Simulation summary

With hybrid DFT (HSE06), we obtain for a (110) film of YSi2 (about 8 Å thick) a computed band gap of 0.0 eV.
Calculations on a neutral O vacancy (VO) (3-fold site) in BaNi2O7Sn2 (I4/mmm, no. 139) (24-atom simulation cell) with DFT (r2SCAN) (remark: not the ground state) yield a near-Fermi-level density of states (DOS, window half-width ≈ 0.4 eV) of 0.057 states/eV per atom, a spin polarisation in the vicinity of the Fermi level of -48.06 %, a total magnetic moment per cell of 7.911 μ_B and a highest spin moment of any atom of 1.682 μ_B.